With r²SCAN, we obtain for InSe in I4/mmm (+0.5% biaxial strain in the (001) plane) a unit-cell parameter a of 4.194 Å, a unit-cell parameter c of 11.48 Å, a volumetric mass density of 6.372 g/cm³, a mean NN distance of 2.642 Å, a distance from selenium to the closest atom in its first coordination shell of 2.642 Å and a distance from selenium to the furthest atom in its first coordination sphere of 3.370 Å. When unstrained InSe (phase not stated) is measured, the density is 5.55 g/cm³.
With r²SCAN, we obtain for Ni2CoAgIn2 in Amm2 a volumetric mass density of 8.192 g/cm³, a mean NN distance of 2.520 Å, a unit-cell parameter a of 4.190 Å, a b of 5.490 Å, a unit-cell parameter c of 9.057 Å and an avg. NN distance at the Co site (10 neighbors) of 2.771 Å.
With PET-OMat-S (machine-learned potential), we obtain for Ag8Ni in I4/mmm a V/N of 17.0 A^3/atom.
With PBEsol, we obtain for PdFeCl4 in I-4 (spins parallel) a unit-cell parameter a of 7.011 Å, a unit-cell parameter c of 6.193 Å, a volumetric mass density of 3.317 g/cm³ and a mean NN distance of 2.238 Å.